First-principles data

Compound & Space group & System & Theory & Remark & Formation energy from the elements [eV/atom] \\
\hline
tetragonal SnZn₃Se₄ & P4/mmm, no. 123 & - & PET-OMat-S (machine-learned potential) & - & -0.4 \\
monoclinic Ga₂Al₅As₇ & C2, no. 5 & C2 order with 43% unlike pairs & GGA-PBEsol & - & -0.4 \\
TiMoSe2Te2 & P3m1 & - & r²SCAN+rVV10 & doubtful: it includes the strain energy of another functional's geometry & -0.7 \\
trigonal In₄Se₃S & P3m1, no. 156 & - & PET-OMAD-S+D3(BJ) (machine-learned potential) & - & -0.5 \\
orthorhombic Li₂Bi₂Se₃S & Imm2, no. 44 & - & LDA & - & -0.7 \\
trigonal MgGe₂SnS₅ & P3m1, no. 156 & - & rev-vdW-DF2 & - & -0.6 \\
cubic InAg₃Li₄S₄ & P4̄3m, no. 215 & - & GGA-PBEsol & - & -0.7 \\
Sr2NiIn4Ga6 & I4/mmm & - & GGA-PBE & - & -0.3 \\
tetragonal WTeO₆ & P4mm, no. 99 & - & revPBE & doubtful: it includes the strain energy of another functional's geometry & -1.2 \\
orthorhombic Hf₂TiVO₈ & Cmm2, no. 35 & - & SCAN & doubtful: it includes the strain energy of another functional's geometry & -3.4 \\
monoclinic GaB₃N₂P₂ & Cm, no. 8 & - & rev-vdW-DF2 & - & -0.3 \\
HoNiSb & F-43m & - & GGA-PBEsol & - & -0.8 \\
AgAl2Au & Cmmm & - & PET-OMat-S (machine-learned potential) & - & -0.1 \\
tetragonal W₃Si & P4₂/nbc, no. 133 & - & GGA-PBEsol & - & -0.1 \\
tetragonal SrAuSi₃ & I4mm, no. 107 & - & PBE+D3 & - & -0.4 \\
Cd3BeS2Se2 & Cmm2 & - & GGA-PBEsol & - & -0.6 \\